[r2SCAN+rVV10//rev-vdW-DF2] elementary step cyclo[C(C)CHCHCHCH]* → cyclo[C(C)CCHCHCH]* + H* on the Ru(0001) surface (remark: not checked against measurements): reaction energy with each species adsorbed separately = 0.22 eV